RuOF4(ads) → RuF4(ads) + O(ads) on Ru(0001) at a CH3 precoverage of 5.9 nm⁻² (periodic surface cell of 1.02 square nanometres) was studied in RPBE//rev-vdW-DF2 (remark: any barrier to entering the layer is left out), where its E_a,app (from the gas-phase reactant) equals -2.15 eV.
the dissociation of adsorbed H2O to adsorbed OH and H on Rh(211) with 1.7 preadsorbed acetylacetonate ligands per nm² (1.78 nm² cell, acac: acetylacetonate) was studied in RPBE//rev-vdW-DF2 (remark: any barrier to entering the layer is left out), where its E_a,app (from the gas-phase reactant) equals 0.68 eV.
Within RPBE//rev-vdW-DF2, the reaction IrCp(CO)2* → Ir(CO)2* + (Cp)* on Ir(100) (remark: it probably has a faster way to split) is found to have an E_a,app (from the gas-phase reactant) of -1.89 eV.
the reaction Ti(CH3)2Cp2* → Ti(CH3)2(Cp)* + (Cp)* on Si-terminated C54-TiSi2(111) precovered with 8.8 Cl per nm² (periodic surface cell of 1.82 square nanometres) was studied in RPBE//rev-vdW-DF2 (remark: the barrier may be far too high, as the path may not begin at the reactant's lowest pose; the surface itself rearranges; counts from the reactant's rearranged layer; the top may be too high, as its layer is in a higher form than the reactant's; may include a further rebuilding of the surface; a lower path may have been missed; only an estimate, as no saddle converged), where its E_a,app (from the gas-phase reactant) equals 3.14 eV.